SCAN predicts that CrPd4W in P4/mmm (remark: not the ground state; doubtful) has a density of states within about 0.2 eV of the Fermi level of 0.905 states/eV per atom.
DFT-HSE06 gives AuNb in P4/mmm (+2% biaxial strain in the (001) plane) a density of states within about 0.2 eV of the Fermi level of 0.589 states/eV per atom, a mean Fermi velocity of 6.726 10⁵ m/s, an energy relative to the unstrained cell of 13.23 meV/atom and a mean in-plane stress, positive in tension of 5.630 GPa.
optPBE-vdW predicts that FeMnZn4 in Immm has a density of states within about 0.2 eV of the Fermi level of 0.549 states/eV per atom, a spin polarisation near the Fermi level of -41.53 % and a largest spin moment on one atom of 3.107 μB.
r2SCAN+rVV10 predicts that Cl6CoNi in P-31m (+3% uniaxial strain along [0001]) (remark: doubtful: the average over energy may be far from the value at the Fermi level itself, and can even change the other way) has a density of states within about 0.2 eV of the Fermi level of 0.479 states/eV per atom.
optB88-vdW gives Pt2SSe5V in Cm a density of states within about 0.2 eV of the Fermi level of 0.285 states/eV per atom, a spin polarisation near the Fermi level of 67.30 % and a largest spin moment on one atom of 1.194 μB.
DFT-HSE06 gives IrSb in Fm-3m a density of states within about 0.2 eV of the Fermi level of 0.470 states/eV per atom and a mean Fermi velocity of 8.736 10⁵ m/s.
rev-vdW-DF2 gives NbPtSe3Te in Cm a density of states within about 0.2 eV of the Fermi level of 0.576 states/eV per atom.
DFT-PBEsol predicts that CuSnZn2O4 in P2/m has a density of states within about 0.2 eV of the Fermi level of 0.170 states/eV per atom.
r2SCAN-L predicts that CuHfLiNbSn4 in Pmm2 has a density of states within about 0.2 eV of the Fermi level of 0.251 states/eV per atom.
DFT (LDA) gives CuO2Sr in Cmcm a density of states within about 0.2 eV of the Fermi level of 0.765 states/eV per atom and a largest spin moment on one atom of 0.000 μB.
HISS predicts that MgMo3 in Pm-3n has a density of states within about 0.2 eV of the Fermi level of 0.640 states/eV per atom, an elastic constant C11 of 414.0 GPa and an elastic constant C12 of 125.0 GPa.
vdW-DF2 gives KNp2Te6 in Immm (+1% biaxial strain in the (001) plane) a density of states within about 0.2 eV of the Fermi level of 0.727 states/eV per atom and a spin polarisation near the Fermi level of 77.36 %.
vdW-DF-C09 gives TiNi2 in Fd-3m (on the lattice of TiMo2) a density of states within about 0.2 eV of the Fermi level of 1.697 states/eV per atom, a spin polarisation near the Fermi level of 41.09 % and a largest spin moment on one atom of 0.705 μB.
LDA (VWN) gives AlPbZnZr in Pmmm (-2.4% biaxial strain in the (001) plane, other dimensions held) a density of states within about 0.2 eV of the Fermi level of 0.431 states/eV per atom.
DFT-PBEsol gives CrRh5 in P4/mmm a density of states within about 0.2 eV of the Fermi level of 1.131 states/eV per atom.
PBEsol+SOC predicts that CoCu4Nb in F-43m has a density of states within about 0.2 eV of the Fermi level of 0.417 states/eV per atom.
DFT-HSE06 predicts that Re2SSeTe2 in R3m has a density of states within about 0.2 eV of the Fermi level of 0.392 states/eV per atom, a spin polarisation near the Fermi level of 89.98 % and a largest spin moment on one atom of 0.903 μB.
DFT (LDA) predicts that As2Sc3Se in P-3m1 has a density of states within about 0.2 eV of the Fermi level of 0.283 states/eV per atom.
WC gives MoTa4Zr in Amm2 a density of states within about 0.2 eV of the Fermi level of 1.331 states/eV per atom.
LDA (VWN) gives niobium(II) oxide in P4/nmm a density of states within about 0.2 eV of the Fermi level of 0.729 states/eV per atom and a mean Fermi velocity of 3.364 10⁵ m/s.
DFT-r2SCAN gives AgAl3Ni in Cm a density of states within about 0.2 eV of the Fermi level of 0.262 states/eV per atom.
vdW-DF3-opt2 gives θ-TaN in P-6m2 (-1.2% biaxial strain in the (10-10) plane) a density of states within about 0.2 eV of the Fermi level of 0.030 states/eV per atom, an energy relative to the unstrained cell of 7.939 meV/atom and a mean in-plane stress, positive in tension of -10.00 GPa.
DFT-r2SCAN predicts that RhRuZr4 in P4/mmm has a density of states within about 0.2 eV of the Fermi level of 0.741 states/eV per atom.
OFR2 predicts that CoMn2Sn in F-43m (at 15 GPa) (remark: doubtful) has a density of states within about 0.2 eV of the Fermi level of 0.819 states/eV per atom, a mean Fermi velocity of 1.470 10⁵ m/s, a spin polarisation near the Fermi level of 97.78 % and a largest spin moment on one atom of 2.965 μB.
DFT-r2SCAN predicts that CGe2Pb3 in Imm2 (at 6 GPa) has a density of states within about 0.2 eV of the Fermi level of 0.128 states/eV per atom.
DFT-PBEsol predicts that Ni2PdSi2 in I4/mmm has a density of states within about 0.2 eV of the Fermi level of 0.594 states/eV per atom.
rSCAN predicts that HfTe in P4/nmm (+1.2% biaxial strain in the (001) plane) has a density of states within about 0.2 eV of the Fermi level of 0.556 states/eV per atom and a mean Fermi velocity of 3.286 10⁵ m/s.
revTPSS gives Al6Cu3Pt in P3m1 (-1.2% biaxial strain in the (0001) plane) a density of states within about 0.2 eV of the Fermi level of 0.277 states/eV per atom.
TM predicts that Co4CuTa in F-43m has a density of states within about 0.2 eV of the Fermi level of 1.030 states/eV per atom, a spin polarisation near the Fermi level of -41.41 % and a largest spin moment on one atom of 0.848 μB.
PBEsol+SOC gives K2NiF4-type O4Sr2V a density of states within about 0.2 eV of the Fermi level of 0.323 states/eV per atom, a largest spin moment on one atom of 0.770 μB and a largest orbital moment on one atom, in size of 0.022 μB.
DFT (LDA) predicts that Cu2GaPd4Y in R-3m has a density of states within about 0.2 eV of the Fermi level of 0.444 states/eV per atom.
AM05 predicts that CoGaNi2 in P4/mmm has a density of states within about 0.2 eV of the Fermi level of 1.152 states/eV per atom, a mean Fermi velocity of 2.027 10⁵ m/s, a spin polarisation near the Fermi level of -61.04 % and a largest spin moment on one atom of 1.100 μB.